According to r²SCAN, neutral Mg on the Si site ($\mathrm{Mg_{Si}}$) (next to 3 Cu and 6 Mg) in Cu1 Mg1 Si1 (space group P31m) (27-atom simulation cell, with respect to the elemental phases) has a defect formation energy of 0.88 eV. At the r²SCAN level, the neutral Ca vacancy ($\mathrm{V_{Ca}}$) in Ca6 Ge1 O8 (space group Fm$\bar{3}$m) (30-atom simulation cell, with respect to the elemental phases) shows a defect formation energy of 9.19 eV. According to r²SCAN, the neutral N vacancy ($\mathrm{V_{N}}$) (site 4 of 7) in Hf2 N7 Ti1 Zr4 (space group Cm) (42-atom simulation cell, with respect to the elemental phases) has a defect formation energy of 3.19 eV. At the HSE06 level, neutral Sb on the Rh site ($\mathrm{Sb_{Rh}}$) in Ir1 La1 Rh1 Sb2 (space group P4/nmm) (30-atom simulation cell, with respect to the elemental phases) (remark: doubtful: it includes the strain energy of another functional's geometry) shows a defect formation energy of 1.48 eV. According to HSE06, the neutral Sn vacancy ($\mathrm{V_{Sn}}$) in Ag1 Au1 Sn1 (space group F$\bar{4}$3m) (24-atom simulation cell, with respect to the elemental phases) (remark: doubtful: it includes the strain energy of another functional's geometry) has a defect formation energy of 1.92 eV. According to GGA-PBEsol, the neutral N vacancy ($\mathrm{V_{N}}$) in Bi1 N2 Sb1 Sr6 (space group Fm$\bar{3}$m) (30-atom simulation cell, with respect to the elemental phases) has a defect formation energy of 2.57 eV. At the LDA level, the neutral Cu vacancy ($\mathrm{V_{Cu}}$) (5-fold site) in Cu3 La2 Mg1 Zn4 (space group P$\bar{4}$m2) (30-atom simulation cell, with respect to the elemental phases) (remark: doubtful: it includes the strain energy of another functional's geometry) shows a defect formation energy of 0.81 eV. At the r²SCAN+D3(BJ) level, the neutral Nb vacancy ($\mathrm{V_{Nb}}$) in Br3 Nb1 O1 (space group P$\bar{4}$2$_{1}$m) (40-atom simulation cell, with respect to the elemental phases) shows a defect formation energy of 9.39 eV. According to r²SCAN+SOC, the neutral As vacancy ($\mathrm{V_{As}}$) in As3 Sb1 Te4 Y8 (space group R$\bar{3}$m) (32-atom simulation cell, with respect to the elemental phases) (remark: doubtful: it includes the strain energy of another functional's geometry) has a defect formation energy of 4.67 eV. According to r²SCAN, a neutral Cu interstitial ($\mathrm{Cu_{i}}$) in ordered ZnS$_{0.5}$Se$_{0.5}$ (space group Pmc2$_{1}$) (32-atom simulation cell, with respect to the elemental phases) has a defect formation energy of 3.12 eV. At the r²SCAN level, a neutral Cd vacancy (site 5 of 6) in MgCd3S3Te (space group Cm) (32-atom cell, from the pure elements) shows a defect formation energy of 3.70 eV. At the PET-OMat-S (machine-learned potential) level, a neutral native C interstitial ($\mathrm{C_{i}}$) in C1 Cr2 N3 W2 (space group P$\bar{6}$m2) (32-atom simulation cell, with respect to the elemental phases) shows a defect formation energy of 3.74 eV. According to r²SCAN+D3(BJ)+SOC, neutral Al on the Mg site ($\mathrm{Al_{Mg}}$) (10-fold site) in Al4 Ba1 Mg8 (space group I4/mmm) (52-atom simulation cell, with respect to the elemental phases) (remark: doubtful: it includes the strain energy of another functional's geometry) has a defect formation energy of 0.03 eV. According to r²SCAN, the neutral C vacancy ($\mathrm{V_{C}}$) (next to 3 Al and 3 Ti) in Al4 C5 Ti2 (space group R$\bar{3}$m) (33-atom simulation cell, with respect to the elemental phases) has a defect formation energy of 0.80 eV. At the r²SCAN+SOC level, neutral Pd on the Au site ($\mathrm{Pd_{Au}}$) (site 1 of 2) in Au4 Ir3 La8 Pd1 (space group R$\bar{3}$m) (32-atom simulation cell, with respect to the elemental phases) shows a defect formation energy of 0.20 eV. At the HSE06 level, the neutral K vacancy ($\mathrm{V_{K}}$) (site 2 of 2) in ordered K$_{2}$CuAs$_{0.5}$Sb$_{0.5}$ (space group Amm2) (32-atom simulation cell, with respect to the elemental phases) (remark: doubtful: it includes the strain energy of another functional's geometry) shows a defect formation energy of 1.71 eV.